Simulation summary

According to r2SCAN+rVV10, RbN₂H₆Se (C2/c) has a N(E_F) of 0.009 per eV per atom.
At the r2SCAN level, Y5Co3 (I4/mcm) shows a N(E_F) of 0.63 per eV per atom.
At the r2SCAN level, VCrIr2 (P4/mmm) shows a N(E_F) of 0.62 per eV per atom.
At the r2SCAN+rVV10 level, RuCa₄ (Ibam) shows a N(E_F) of 0.79 per eV per atom.
According to r2SCAN, Sc4SnC2As (P-6m2) has a N(E_F) of 0.20 per eV per atom.
According to r2SCAN, PtIr₃La₂Si₄ (P4̄m2) has a N(E_F) of 0.48 per eV per atom.
According to r2SCAN, InPd₁₄Ti (P4/mmm) has a N(E_F) of 0.85 per eV per atom.
At the r2SCAN level, MnCrB₂ (Amm2) shows a N(E_F) of 0.30 per eV per atom.
At the r2SCAN level, Au₅Ca₆P (Cmmm) shows a N(E_F) of 0.44 per eV per atom.
According to r2SCAN, Mn₅TaTi₄ (P4/mmm) has a N(E_F) of 0.71 per eV per atom.
At the r2SCAN level, In₈Pd₄La (I4/mmm) shows a N(E_F) of 0.32 per eV per atom.
At the r2SCAN level, AuRhHf (I4mm) shows a N(E_F) of 0.67 per eV per atom.
According to r2SCAN, Zn₂Pt₂Sr (I4/mmm) has a N(E_F) of 0.34 per eV per atom.
At the r2SCAN level, PuNiSrS₃ (Cmcm) shows a N(E_F) of 0.51 per eV per atom.
According to r2SCAN, Cu₅Pt₆P (C2/m) has a N(E_F) of 0.36 per eV per atom.
At the r2SCAN+rVV10 level, NaCl-type HgPo shows a N(E_F) of 0.60 per eV per atom.